DFT results

| Crystal | Symmetry | Method | Result | measured |
|---|---|---|---|---|
| beta-Ge3N4 | P63/m | r2SCAN meta-GGA | mean linear expansion coefficient α at 1000 K 3.7 ×10⁻⁶ K⁻¹; mean linear expansion coefficient α at 1300 K 3.8 ×10⁻⁶ K⁻¹ | - |
| BaV4O9 | P2/c | r²SCAN+U | mean linear expansion coefficient α at 100 K 8.0 ×10⁻⁶ K⁻¹; mean linear expansion coefficient α at 200 K 11.0 ×10⁻⁶ K⁻¹; mean linear expansion coefficient α at room temperature 12.4 ×10⁻⁶ K⁻¹; mean linear expansion coefficient α at 400 K 13.1 ×10⁻⁶ K⁻¹; mean linear expansion coefficient α at 500 K 13.5 ×10⁻⁶ K⁻¹; mean linear expansion coefficient α at 700 K 13.9 ×10⁻⁶ K⁻¹ | - |
| 3R-tungsten disulfide | - | r²SCAN+rVV10 | mean linear expansion coefficient α at 1000 K 7.8 ×10⁻⁶ K⁻¹; mean linear expansion coefficient α at 1300 K 7.8 ×10⁻⁶ K⁻¹ | - |
| cubic CdZn3Te4 | P-43m | r²SCAN+rVV10 | mean linear expansion coefficient α at 1000 K 8.2 ×10⁻⁶ K⁻¹; mean linear expansion coefficient α at 1300 K 8.3 ×10⁻⁶ K⁻¹ | - |
| orthorhombic yttrium scandate | Ibca | r2SCAN meta-GGA | mean linear expansion coefficient α at 1000 K 9.4 ×10⁻⁶ K⁻¹; mean linear expansion coefficient α at 1300 K 9.5 ×10⁻⁶ K⁻¹ | - |
| Ni2Zn3Ge | Fd-3m | r2SCAN meta-GGA | mean linear expansion coefficient α at 1000 K 16.9 ×10⁻⁶ K⁻¹ | - |
| CrSi2-type niobium digermanide | - | r2SCAN meta-GGA | mean linear expansion coefficient α at 1000 K 10.4 ×10⁻⁶ K⁻¹; mean linear expansion coefficient α at 1300 K 10.5 ×10⁻⁶ K⁻¹ | - |
| orthorhombic MnFe2Sn3 | Cmmm | r2SCAN meta-GGA | mean linear expansion coefficient α at 100 K 12.1 ×10⁻⁶ K⁻¹; mean linear expansion coefficient α at 200 K 16.4 ×10⁻⁶ K⁻¹; mean linear expansion coefficient α at room temperature 17.6 ×10⁻⁶ K⁻¹; mean linear expansion coefficient α at 400 K 18.0 ×10⁻⁶ K⁻¹; mean linear expansion coefficient α at 500 K 18.2 ×10⁻⁶ K⁻¹; mean linear expansion coefficient α at 700 K 18.4 ×10⁻⁶ K⁻¹ | - |
| L10 iron platinum | - | r2SCAN meta-GGA | mean linear expansion coefficient α at 1000 K 12.3 ×10⁻⁶ K⁻¹ | - |
| monoclinic Gd5Ru2O12 | C2/m | r2SCAN meta-GGA | mean linear expansion coefficient α at 100 K 2.6 ×10⁻⁶ K⁻¹; mean linear expansion coefficient α at 200 K 5.2 ×10⁻⁶ K⁻¹; mean linear expansion coefficient α at room temperature 6.5 ×10⁻⁶ K⁻¹; mean linear expansion coefficient α at 400 K 7.1 ×10⁻⁶ K⁻¹; mean linear expansion coefficient α at 500 K 7.5 ×10⁻⁶ K⁻¹; mean linear expansion coefficient α at 700 K 7.8 ×10⁻⁶ K⁻¹ | - |
| delafossite AgAlO2 | R-3m | r2SCAN meta-GGA | mean linear expansion coefficient α at 100 K 2.4 ×10⁻⁶ K⁻¹; mean linear expansion coefficient α at 200 K 5.4 ×10⁻⁶ K⁻¹; mean linear expansion coefficient α at room temperature 7.2 ×10⁻⁶ K⁻¹; mean linear expansion coefficient α at 400 K 8.2 ×10⁻⁶ K⁻¹; mean linear expansion coefficient α at 500 K 8.7 ×10⁻⁶ K⁻¹; mean linear expansion coefficient α at 700 K 9.2 ×10⁻⁶ K⁻¹ | - |
| rutile magnesium fluoride | P42/mnm | r2SCAN meta-GGA | mean linear expansion coefficient α at 1000 K 12.9 ×10⁻⁶ K⁻¹ | - |
| tetragonal platinum manganese | P4/mmm | r2SCAN meta-GGA | mean linear expansion coefficient α at 100 K 7.3 ×10⁻⁶ K⁻¹; mean linear expansion coefficient α at 200 K 9.8 ×10⁻⁶ K⁻¹; mean linear expansion coefficient α at room temperature 10.5 ×10⁻⁶ K⁻¹; mean linear expansion coefficient α at 400 K 10.7 ×10⁻⁶ K⁻¹; mean linear expansion coefficient α at 500 K 10.9 ×10⁻⁶ K⁻¹; mean linear expansion coefficient α at 700 K 11.0 ×10⁻⁶ K⁻¹ | - |
| Co3N | P6322 | r2SCAN meta-GGA | mean linear expansion coefficient α at 100 K 5.0 ×10⁻⁶ K⁻¹; mean linear expansion coefficient α at 200 K 8.3 ×10⁻⁶ K⁻¹; mean linear expansion coefficient α at room temperature 9.6 ×10⁻⁶ K⁻¹; mean linear expansion coefficient α at 400 K 10.2 ×10⁻⁶ K⁻¹; mean linear expansion coefficient α at 500 K 10.4 ×10⁻⁶ K⁻¹; mean linear expansion coefficient α at 700 K 10.6 ×10⁻⁶ K⁻¹ | - |
| Nb4O5 | P42/nmc | r2SCAN meta-GGA | mean linear expansion coefficient α at 1000 K 7.0 ×10⁻⁶ K⁻¹; mean linear expansion coefficient α at 1300 K 7.1 ×10⁻⁶ K⁻¹ | - |
| A15 Mo3Al | Pm-3n | r2SCAN meta-GGA | mean linear expansion coefficient α at 100 K 3.0 ×10⁻⁶ K⁻¹; mean linear expansion coefficient α at 200 K 5.3 ×10⁻⁶ K⁻¹; mean linear expansion coefficient α at room temperature 6.0 ×10⁻⁶ K⁻¹; mean linear expansion coefficient α at 400 K 6.3 ×10⁻⁶ K⁻¹; mean linear expansion coefficient α at 500 K 6.5 ×10⁻⁶ K⁻¹; mean linear expansion coefficient α at 700 K 6.7 ×10⁻⁶ K⁻¹ | linear thermal expansion coefficient = 7.7 10⁻⁶/K |
| tetragonal SrPdSn3 | I4mm | r2SCAN meta-GGA | mean linear expansion coefficient α at 100 K 12.0 ×10⁻⁶ K⁻¹; mean linear expansion coefficient α at 200 K 14.2 ×10⁻⁶ K⁻¹; mean linear expansion coefficient α at room temperature 14.7 ×10⁻⁶ K⁻¹; mean linear expansion coefficient α at 400 K 14.9 ×10⁻⁶ K⁻¹; mean linear expansion coefficient α at 500 K 15.1 ×10⁻⁶ K⁻¹; mean linear expansion coefficient α at 700 K 15.2 ×10⁻⁶ K⁻¹ | - |
| beta-HfMo2O8 | C2/c | r2SCAN meta-GGA | mean linear expansion coefficient α at 100 K 2.7 ×10⁻⁶ K⁻¹; mean linear expansion coefficient α at 200 K 5.0 ×10⁻⁶ K⁻¹; mean linear expansion coefficient α at room temperature 6.2 ×10⁻⁶ K⁻¹; mean linear expansion coefficient α at 400 K 6.8 ×10⁻⁶ K⁻¹; mean linear expansion coefficient α at 500 K 7.2 ×10⁻⁶ K⁻¹; mean linear expansion coefficient α at 700 K 7.5 ×10⁻⁶ K⁻¹ | HfMo2O8 (trigonal, P-31c): linear thermal expansion coefficient = 90.1 10⁻⁶/K (along c, 298 to 473 K) |
| 3R-MoSeS | R3m | r²SCAN+rVV10 | mean linear expansion coefficient α at 1000 K 8.4 ×10⁻⁶ K⁻¹; mean linear expansion coefficient α at 1300 K 8.4 ×10⁻⁶ K⁻¹ | - |
| tetragonal Sr2Ti2As2OF2 | I4/mmm | r2SCAN meta-GGA | mean linear expansion coefficient α at 1000 K 11.8 ×10⁻⁶ K⁻¹; mean linear expansion coefficient α at 1300 K 11.9 ×10⁻⁶ K⁻¹ | - |
| tetragonal tungsten monoboride | - | r2SCAN meta-GGA | mean linear expansion coefficient α at 100 K 2.6 ×10⁻⁶ K⁻¹; mean linear expansion coefficient α at 200 K 4.3 ×10⁻⁶ K⁻¹; mean linear expansion coefficient α at room temperature 5.4 ×10⁻⁶ K⁻¹; mean linear expansion coefficient α at 400 K 6.0 ×10⁻⁶ K⁻¹; mean linear expansion coefficient α at 500 K 6.3 ×10⁻⁶ K⁻¹; mean linear expansion coefficient α at 700 K 6.7 ×10⁻⁶ K⁻¹ | linear thermal expansion coefficient = 6.9 10⁻⁶/K (ceramic) |
| MgHgZn2Se4 | I-42m | r²SCAN+rVV10 | mean linear expansion coefficient α at 100 K 1.9 ×10⁻⁶ K⁻¹; mean linear expansion coefficient α at 200 K 4.8 ×10⁻⁶ K⁻¹; mean linear expansion coefficient α at room temperature 5.7 ×10⁻⁶ K⁻¹; mean linear expansion coefficient α at 400 K 6.0 ×10⁻⁶ K⁻¹; mean linear expansion coefficient α at 500 K 6.1 ×10⁻⁶ K⁻¹; mean linear expansion coefficient α at 700 K 6.3 ×10⁻⁶ K⁻¹ | - |
| orthorhombic SrNi2P4 | Fddd | r2SCAN meta-GGA | mean linear expansion coefficient α at 1000 K 12.6 ×10⁻⁶ K⁻¹ | - |
| monoclinic monocalcium aluminate | P21/m | r2SCAN meta-GGA | mean linear expansion coefficient α at 100 K 2.2 ×10⁻⁶ K⁻¹; mean linear expansion coefficient α at 200 K 5.8 ×10⁻⁶ K⁻¹; mean linear expansion coefficient α at room temperature 7.8 ×10⁻⁶ K⁻¹; mean linear expansion coefficient α at 400 K 8.9 ×10⁻⁶ K⁻¹; mean linear expansion coefficient α at 500 K 9.5 ×10⁻⁶ K⁻¹; mean linear expansion coefficient α at 700 K 10.1 ×10⁻⁶ K⁻¹ | CaAl2O4 (P21/c): linear thermal expansion coefficient = 6.5 10⁻⁶/K (273 to 1073 K) |